Relaxed structures from a DFT study of P on S's site at the perfect screw dislocation in ZnS (F-43m)

They can include metastable forms and reference structures, such as a clean host or a free molecule. Learned potentials proposed many of the starting structures, and made any amorphous part.

The defect in the dipole's cell (PS287Zn288, charge +1), relaxed in r2SCAN:
576
Lattice="20.1315 -18.6379 1.9058 19.5898 18.6379 -1.9058 0 0 15.2456" pbc="T T T"
Zn 27.179 9.747 -0.755
Zn 13.933 9.673 -0.679
Zn 24.974 6.635 -0.64
S 24.978 8.965 -0.603
S 13.919 12.011 -0.632
S 22.781 5.846 -0.523
Zn 18.357 6.576 -0.517
S 18.356 8.91 -0.536
Zn 20.553 9.7 -0.511
S 20.543 12.033 -0.405
Zn 16.121 12.762 -0.447
Zn 22.739 12.827 -0.44
S 16.076 15.097 -0.217
S 22.692 15.157 -0.219
Zn 18.27 15.893 -0.155
S 1.882 -0.391 0.147
S 35.049 -0.448 0.22
Zn 4.066 0.419 0.203
Zn 37.266 0.362 0.181
Zn 25.162 -2.694 0.297
Zn 11.921 -2.738 0.397
S 8.473 -0.35 0.4
Zn 31.084 0.562 0.434
S 4.031 2.741 0.435
S 29.494 -3.563 0.523
Zn 6.223 3.526 0.615
Zn 32.769 3.544 0.562
S 6.221 5.852 0.669
Zn 29.601 -5.877 0.776
S 30.567 2.769 0.779
S 32.728 5.844 0.762
Zn 8.432 6.593 0.895
Zn 28.287 6.621 1.013
Zn 10.625 9.703 0.961
Zn 9.79 -5.758 1.12
S 10.658 2.679 1.072
S 12.851 5.783 1.133
S 28.286 8.951 1.123
Zn 10.64 0.352 1.163
S 15.046 8.898 1.236
S 7.588 -6.557 1.299
Zn 12.867 3.445 1.281
Zn 26.088 3.527 1.329
S 26.089 5.852 1.25
Zn 15.051 6.561 1.29
Zn 23.863 9.732 1.319
S 9.807 -3.428 1.356
S 19.472 5.814 1.396
Zn 21.665 6.608 1.384
S 21.666 8.94 1.388
Zn 17.245 9.672 1.366
S 23.857 12.064 1.443
Zn 31.49 -2.723 1.506
S 17.289 2.687 1.46
S 23.904 2.74 1.49
Zn 19.48 3.483 1.512
S 17.234 12.007 1.454
Zn 19.43 12.794 1.512
Zn 5.291 -2.67 1.624
S 15.138 -0.452 1.58
Zn 17.324 0.357 1.675
Zn 23.954 0.422 1.747
S 19.382 15.125 1.728
Zn 21.574 15.926 1.715
S 28.474 -0.546 1.787
S 21.774 -0.384 1.77
S 19.662 -3.505 2.071
Zn 15.255 -2.757 2.078
Zn 21.845 -2.706 2.101
S 5.17 -0.364 2.092
S 38.3 -0.42 2.096
Zn 0.777 0.385 2.075
Zn 34.39 0.543 2.157
S 17.566 -15.95 2.343
Zn 19.769 -15.151 2.303
S 17.512 -6.624 2.346
Zn 19.701 -5.831 2.294
S 13.083 -3.551 2.308
S 26.208 -3.529 2.269
P 30.606 -0.606 2.35
Zn 7.342 0.444 2.308
S 19.74 -12.825 2.416
Zn 21.938 -12.037 2.436
S 21.921 -9.709 2.426
Zn 17.528 -8.949 2.44
S 24.089 -6.606 2.374
Zn 28.403 -2.888 2.43
Zn 15.348 -12.042 2.508
Zn 24.119 -8.935 2.499
Zn 13.101 -5.864 2.547
Zn 26.288 -5.865 2.494
S 33.826 2.713 2.468
S 7.336 2.761 2.533
S 15.328 -9.724 2.567
S 28.554 -9.709 2.694
S 30.738 -6.594 2.743
Zn 31.596 6.597 2.706
Zn 29.403 3.474 2.806
S 9.541 5.808 2.831
Zn 10.897 -8.907 2.853
Zn 9.541 3.473 2.934
S 29.398 5.807 2.881
S 11.733 8.914 2.896
S 10.898 -6.577 2.98
Zn 11.745 6.575 3.011
Zn 32.92 -5.803 3.144
Zn 13.932 9.685 3.118
Zn 27.178 9.744 3.056
S 13.916 12.026 3.145
Zn 6.469 -5.787 3.237
S 11.813 -0.517 3.22
S 13.974 2.655 3.218
S 27.214 2.697 3.201
S 16.162 5.787 3.212
Zn 24.973 6.632 3.167
S 24.976 8.962 3.207
S 32.864 -3.448 3.345
Zn 16.17 3.451 3.344
S 22.779 5.841 3.286
Zn 18.358 6.575 3.294
S 18.356 8.909 3.273
Zn 20.553 9.699 3.3
Zn 8.592 -2.621 3.414
Zn 13.99 0.313 3.437
S 20.597 2.715 3.431
Zn 22.783 3.512 3.392
S 20.543 12.032 3.405
Zn 16.117 12.779 3.356
Zn 22.739 12.826 3.37
S 6.421 -3.451 3.481
Zn 35.079 -2.779 3.592
S 18.453 -0.414 3.611
Zn 20.638 0.388 3.649
Zn 27.192 0.384 3.586
S 16.072 15.112 3.58
S 22.695 15.156 3.59
S 25.028 -0.397 3.677
Zn 18.269 15.891 3.651
S 16.367 -3.538 4.002
S 22.938 -3.495 4.043
Zn 18.545 -2.732 3.954
S 1.881 -0.392 3.956
Zn 4.065 0.419 4.013
Zn 37.195 0.351 4.041
Zn 25.119 -2.71 4.134
S 34.954 -0.451 4.09
S 20.861 -15.928 4.198
Zn 23.056 -15.129 4.25
S 20.799 -6.61 4.215
Zn 16.401 -5.86 4.248
Zn 11.921 -2.739 4.209
S 8.476 -0.351 4.211
S 4.029 2.741 4.246
Zn 16.478 -15.135 4.27
S 23.042 -12.801 4.345
Zn 18.645 -12.051 4.331
S 18.625 -9.726 4.346
Zn 20.821 -8.938 4.326
Zn 22.991 -5.825 4.261
S 16.437 -12.828 4.405
S 25.234 -9.691 4.422
S 14.21 -6.644 4.442
S 27.423 -6.599 4.431
S 29.625 -3.509 4.432
Zn 6.222 3.527 4.427
Zn 25.242 -12.021 4.466
Zn 14.211 -8.966 4.489
Zn 30.386 0.367 4.547
Zn 32.695 3.465 4.471
S 6.22 5.854 4.481
Zn 27.441 -8.935 4.574
Zn 29.627 -5.839 4.631
S 32.706 5.792 4.578
S 12.003 -9.713 4.728
S 30.499 2.699 4.677
Zn 8.43 6.594 4.708
Zn 28.287 6.612 4.822
Zn 10.626 9.691 4.779
Zn 9.789 -5.76 4.932
S 10.66 2.678 4.884
S 12.852 5.783 4.943
S 28.284 8.945 4.931
Zn 10.642 0.352 4.974
S 15.044 8.9 5.036
S 7.587 -6.56 5.11
Zn 12.87 3.444 5.092
Zn 26.087 3.517 5.115
S 26.088 5.845 5.051
Zn 15.051 6.563 5.097
Zn 23.862 9.731 5.129
S 9.806 -3.43 5.168
S 19.472 5.813 5.207
Zn 21.666 6.606 5.194
S 21.665 8.939 5.199
Zn 17.244 9.675 5.173
Zn 31.758 -2.737 5.313
S 17.29 2.686 5.272
S 23.898 2.734 5.298
Zn 19.482 3.48 5.325
S 17.233 12.01 5.255
S 23.855 12.064 5.255
Zn 19.43 12.795 5.321
Zn 5.293 -2.67 5.434
S 15.138 -0.454 5.392
S 28.304 -0.368 5.484
Zn 17.324 0.355 5.487
S 19.387 15.125 5.534
Zn 21.577 15.928 5.523
S 21.74 -0.392 5.586
Zn 23.916 0.412 5.56
S 19.648 -3.513 5.886
Zn 15.253 -2.758 5.89
Zn 21.828 -2.712 5.918
S 5.173 -0.364 5.899
S 38.301 -0.424 5.903
Zn 0.773 0.387 5.88
Zn 19.755 -15.157 6.116
Zn 19.693 -5.839 6.108
S 13.082 -3.554 6.12
S 26.259 -3.477 6.074
Zn 33.807 0.344 6.077
Zn 7.345 0.444 6.118
S 17.548 -15.957 6.153
S 19.738 -12.83 6.23
Zn 21.937 -12.035 6.249
S 21.929 -9.704 6.238
S 17.504 -6.635 6.159
S 24.112 -6.587 6.185
Zn 28.425 -2.649 6.18
Zn 15.322 -12.069 6.335
Zn 17.516 -8.962 6.255
Zn 24.127 -8.92 6.311
Zn 26.312 -5.814 6.305
S 31.649 -0.504 6.253
S 33.834 2.668 6.305
S 7.337 2.761 6.343
S 15.317 -9.745 6.381
Zn 13.098 -5.867 6.359
S 28.553 -9.708 6.507
Zn 31.598 6.594 6.518
S 30.755 -6.611 6.569
Zn 29.379 3.506 6.619
S 9.541 5.807 6.642
Zn 10.894 -8.912 6.666
Zn 9.542 3.472 6.745
S 29.394 5.833 6.705
S 11.737 8.905 6.711
S 10.896 -6.581 6.791
Zn 11.746 6.568 6.824
Zn 13.942 9.654 6.938
Zn 27.178 9.743 6.865
Zn 32.954 -5.877 6.97
Zn 6.467 -5.788 7.048
S 11.816 -0.518 7.032
S 13.977 2.653 7.03
S 27.187 2.773 7.032
S 16.161 5.788 7.022
Zn 24.976 6.627 6.973
S 24.977 8.96 7.015
S 13.94 11.986 6.977
S 22.781 5.84 7.097
Zn 18.359 6.575 7.105
S 18.354 8.911 7.083
Zn 20.552 9.7 7.111
S 32.93 -3.555 7.198
Zn 8.591 -2.622 7.226
S 20.599 2.715 7.245
Zn 16.172 3.451 7.156
Zn 22.787 3.511 7.203
S 20.539 12.033 7.217
Zn 16.132 12.766 7.171
Zn 22.736 12.827 7.181
S 6.419 -3.452 7.294
Zn 13.993 0.312 7.25
Zn 27.161 0.464 7.339
Zn 35.106 -2.766 7.424
S 18.447 -0.414 7.428
S 16.101 15.096 7.399
S 22.69 15.157 7.404
S 25.012 -0.37 7.494
Zn 20.631 0.389 7.472
Zn 18.286 15.896 7.463
S 16.363 -3.54 7.815
S 22.952 -3.486 7.849
Zn 18.539 -2.733 7.769
S 1.889 -0.39 7.757
Zn 4.07 0.422 7.82
Zn 37.183 0.359 7.834
Zn 25.133 -2.682 7.928
S 34.993 -0.453 7.891
S 20.86 -15.926 8.007
S 20.806 -6.607 8.025
Zn 11.921 -2.74 8.021
S 8.476 -0.352 8.021
Zn 16.447 -15.178 8.089
Zn 23.054 -15.125 8.06
Zn 18.632 -12.059 8.143
Zn 20.821 -8.937 8.136
Zn 16.398 -5.862 8.06
Zn 22.998 -5.816 8.068
S 4.033 2.745 8.054
S 16.431 -12.852 8.217
S 23.045 -12.797 8.156
S 18.624 -9.731 8.156
S 25.242 -9.68 8.233
S 27.442 -6.574 8.238
S 29.658 -3.447 8.194
Zn 6.224 3.531 8.236
Zn 32.717 3.462 8.246
Zn 25.244 -12.012 8.277
Zn 14.21 -8.969 8.301
S 14.209 -6.646 8.253
Zn 30.492 0.355 8.329
S 6.223 5.859 8.29
Zn 27.448 -8.914 8.384
Zn 29.641 -5.786 8.421
S 32.708 5.792 8.391
S 12.003 -9.715 8.539
S 30.515 2.681 8.455
Zn 8.432 6.601 8.516
Zn 28.284 6.629 8.639
Zn 10.627 9.703 8.583
Zn 9.788 -5.76 8.743
S 10.66 2.676 8.694
S 28.284 8.958 8.746
Zn 10.642 0.35 8.785
S 12.854 5.777 8.754
S 7.586 -6.56 8.921
Zn 12.87 3.44 8.903
Zn 26.074 3.547 8.947
S 26.083 5.87 8.875
Zn 15.054 6.556 8.913
S 15.048 8.891 8.862
Zn 23.863 9.73 8.938
S 9.806 -3.43 8.979
S 19.474 5.813 9.019
Zn 21.669 6.605 9.006
S 21.666 8.938 9.01
Zn 17.246 9.671 8.988
Zn 31.777 -2.756 9.112
S 17.293 2.688 9.086
S 23.895 2.745 9.121
Zn 19.487 3.481 9.14
S 17.233 12.005 9.079
S 23.855 12.064 9.065
Zn 19.428 12.795 9.136
Zn 5.289 -2.67 9.246
S 15.142 -0.452 9.208
S 28.351 -0.345 9.205
Zn 17.329 0.357 9.307
Zn 21.572 15.927 9.339
S 21.747 -0.386 9.407
Zn 23.922 0.423 9.385
S 19.38 15.125 9.357
S 19.652 -3.51 9.695
Zn 15.255 -2.757 9.704
Zn 21.833 -2.707 9.722
S 5.173 -0.363 9.709
S 38.329 -0.419 9.689
Zn 0.792 0.392 9.683
Zn 33.867 0.324 9.844
Zn 19.757 -15.153 9.927
Zn 19.696 -5.837 9.916
S 13.083 -3.552 9.932
S 26.278 -3.46 9.871
Zn 28.442 -2.627 9.941
Zn 7.345 0.444 9.928
S 17.56 -15.953 9.966
S 19.741 -12.825 10.04
S 21.933 -9.698 10.048
S 17.507 -6.634 9.969
S 24.122 -6.577 9.993
Zn 15.324 -12.074 10.141
Zn 21.938 -12.029 10.059
Zn 17.517 -8.962 10.064
Zn 24.132 -8.911 10.121
Zn 26.322 -5.801 10.11
S 31.696 -0.516 10.065
S 33.842 2.659 10.103
S 15.32 -9.747 10.191
Zn 13.1 -5.865 10.17
S 7.337 2.761 10.152
S 28.556 -9.7 10.315
Zn 31.602 6.599 10.322
S 30.759 -6.596 10.365
Zn 29.394 3.499 10.397
S 9.541 5.806 10.45
Zn 10.897 -8.909 10.475
S 29.4 5.828 10.509
S 11.737 8.903 10.513
S 10.898 -6.578 10.602
Zn 9.541 3.472 10.554
Zn 11.746 6.567 10.631
Zn 27.176 9.754 10.676
Zn 32.963 -5.89 10.78
S 11.814 -0.517 10.843
S 13.975 2.655 10.842
S 27.206 2.767 10.838
S 16.162 5.787 10.837
Zn 24.971 6.641 10.794
S 24.975 8.97 10.831
Zn 13.938 9.661 10.756
S 13.925 11.996 10.808
Zn 6.466 -5.786 10.857
S 22.781 5.844 10.914
Zn 18.359 6.575 10.916
S 18.356 8.91 10.897
Zn 20.554 9.7 10.922
S 32.956 -3.566 11.001
Zn 8.59 -2.621 11.037
Zn 16.171 3.451 10.968
Zn 22.792 3.514 11.026
S 20.542 12.033 11.03
Zn 16.121 12.763 10.989
Zn 22.738 12.827 10.993
S 6.418 -3.45 11.104
Zn 13.99 0.314 11.061
Zn 27.227 0.452 11.106
S 20.604 2.717 11.064
Zn 35.131 -2.776 11.229
S 18.465 -0.409 11.247
S 16.069 15.096 11.238
S 22.691 15.157 11.216
S 25.062 -0.362 11.303
Zn 20.654 0.391 11.3
Zn 18.265 15.888 11.285
S 16.37 -3.536 11.627
Zn 18.549 -2.729 11.581
S 1.892 -0.389 11.57
Zn 4.073 0.42 11.632
Zn 37.242 0.37 11.616
S 22.956 -3.481 11.653
Zn 25.135 -2.679 11.719
S 35.065 -0.452 11.664
S 20.872 -15.921 11.815
S 20.809 -6.603 11.833
Zn 11.921 -2.738 11.832
S 8.473 -0.35 11.834
Zn 16.45 -15.178 11.892
Zn 23.063 -15.121 11.869
Zn 20.822 -8.934 11.945
Zn 16.403 -5.858 11.87
Zn 23 -5.812 11.874
S 4.033 2.743 11.866
S 16.435 -12.85 12.027
S 23.049 -12.792 11.966
Zn 18.634 -12.057 11.951
S 18.627 -9.727 11.966
S 25.245 -9.676 12.043
S 27.445 -6.571 12.046
S 29.674 -3.443 11.993
Zn 6.225 3.527 12.047
Zn 32.738 3.475 12.027
Zn 25.248 -12.009 12.087
Zn 14.214 -8.967 12.109
S 14.213 -6.643 12.063
Zn 30.541 0.371 12.073
S 6.222 5.853 12.1
Zn 27.451 -8.913 12.193
Zn 29.645 -5.787 12.223
S 30.534 2.694 12.244
S 32.715 5.802 12.198
S 12.006 -9.71 12.349
Zn 8.431 6.592 12.326
Zn 28.287 6.637 12.436
Zn 10.626 9.684 12.388
S 10.659 2.679 12.506
Zn 9.789 -5.756 12.552
Zn 10.64 0.352 12.596
S 12.851 5.782 12.567
S 28.285 8.964 12.553
S 7.586 -6.551 12.732
Zn 12.868 3.444 12.715
S 26.09 5.868 12.686
Zn 15.051 6.559 12.726
S 15.046 8.895 12.677
S 9.806 -3.427 12.79
Zn 26.095 3.546 12.751
S 19.472 5.816 12.831
Zn 21.666 6.61 12.819
S 21.666 8.942 12.823
Zn 17.246 9.669 12.8
Zn 23.863 9.734 12.754
Zn 31.801 -2.818 12.912
S 17.29 2.689 12.897
S 23.919 2.741 12.94
Zn 19.481 3.485 12.95
S 17.234 12.004 12.891
S 23.857 12.066 12.879
Zn 19.429 12.793 12.949
S 15.14 -0.45 13.017
S 28.422 -0.372 12.999
Zn 5.29 -2.669 13.058
Zn 17.325 0.359 13.114
S 21.802 -0.377 13.229
Zn 23.994 0.419 13.216
S 19.381 15.124 13.168
Zn 21.573 15.927 13.15
S 19.667 -3.502 13.507
Zn 15.256 -2.755 13.513
Zn 21.85 -2.702 13.535
S 5.17 -0.363 13.525
S 38.333 -0.422 13.502
Zn 0.799 0.388 13.498
Zn 33.994 0.385 13.565
Zn 19.772 -15.147 13.733
Zn 19.702 -5.83 13.726
S 13.084 -3.549 13.742
S 26.255 -3.473 13.665
Zn 28.424 -2.685 13.743
Zn 7.342 0.444 13.742
S 17.578 -15.946 13.77
S 19.746 -12.82 13.849
S 17.513 -6.627 13.779
S 24.112 -6.582 13.802
S 31.845 -0.473 13.753
Zn 15.331 -12.065 13.946
Zn 21.943 -12.028 13.868
S 21.931 -9.698 13.858
Zn 17.522 -8.955 13.873
Zn 24.129 -8.916 13.931
Zn 26.312 -5.816 13.916
S 33.874 2.697 13.897
S 15.324 -9.739 14.001
Zn 13.102 -5.861 13.979
S 7.336 2.761 13.966
S 28.553 -9.712 14.124
Zn 31.61 6.619 14.124
S 30.749 -6.618 14.165
Zn 29.423 3.541 14.171
Zn 10.898 -8.901 14.282
S 9.54 5.807 14.263
S 29.406 5.856 14.311
S 11.733 8.911 14.33
S 10.899 -6.572 14.412
Zn 9.541 3.473 14.367
Zn 11.745 6.573 14.446
Zn 32.93 -5.864 14.605
S 16.161 5.788 14.648
Zn 6.468 -5.785 14.671
S 11.812 -0.516 14.654
S 13.973 2.656 14.653
S 27.247 2.786 14.654
Zn 8.591 -2.62 14.849
Zn 27.327 0.491 14.84
Zn 16.168 3.452 14.779
Zn 22.787 3.519 14.827
S 32.845 -3.535 14.885
S 6.42 -3.45 14.917
Zn 13.989 0.314 14.871
S 20.601 2.719 14.868
S 18.46 -0.409 15.049
Zn 35.049 -2.817 15.062
Zn 20.645 0.392 15.092
S 25.182 -0.358 15.154
S 16.372 -3.533 15.436
Zn 18.551 -2.728 15.389
S 22.972 -3.473 15.47
S 20.867 -15.925 15.629
S 20.811 -6.598 15.645
Zn 16.487 -15.153 15.694
Zn 23.06 -15.128 15.682
Zn 16.406 -5.854 15.68
Zn 23.003 -5.809 15.687
S 16.447 -12.832 15.836
S 23.042 -12.801 15.777
Zn 18.647 -12.046 15.76
S 18.631 -9.719 15.777
Zn 20.827 -8.929 15.756
Zn 25.241 -12.027 15.899
S 25.227 -9.698 15.854
Zn 14.218 -8.957 15.918
S 14.215 -6.636 15.874
S 27.398 -6.622 15.857
Zn 27.433 -8.953 16.005
S 12.009 -9.695 16.158
